* Ru(0001) slab with an ordered (2×2) overlayer of O adatoms in threefold hcp positions (¼ monolayer), surface Ru atom (bonded to O and 9 Ru, and to Ru of the adsorbate; 1.2 Å below the adsorbate-free surface's top heavy atom; one of 2 alike) beside reacted (benzene)(1,3-cyclohexadiene)ruthenium (split into C6H8Ru (on O and Ru) and C6H6 (with no bond to the surface)), coverage 0.99 × 10¹⁴ cm⁻²: r²SCAN+rVV10 (remark: other products may be lower) bond length Ru-O 2.03 Å, shortest bond length Ru-Ru 2.53 Å, longest bond length Ru-Ru 2.84 Å, bond length Ru-Ru (to the adsorbate) 2.55 Å